DFT results

| formula | case | method | remark | largest antiparallel local magnetic moment (magnitude, within the PAW sphere) [μB] | max. local moment magnitude (PAW sphere) [μB] |
|---|---|---|---|---|---|
| single HF molecule on free-standing graphene with a 6-atom ring vacancy | bound by physisorption | rev-vdW-DF2 on r2SCAN+rVV10 geometries | the molecule can also react with the sheet | 0.52 | 0.52 |
| one N atom on free-standing graphene with a six-atom hole (one ring) | landing-site geometry | RPBE-D3(0) on r2SCAN+rVV10 geometries | - | 0.53 | 0.53 |
| one Xe atom on free-standing graphene with a six-atom hole (one ring) | at the transition state for permeation | rev-vdW-DF2 on r2SCAN+rVV10 geometries | - | 0.48 | 0.48 |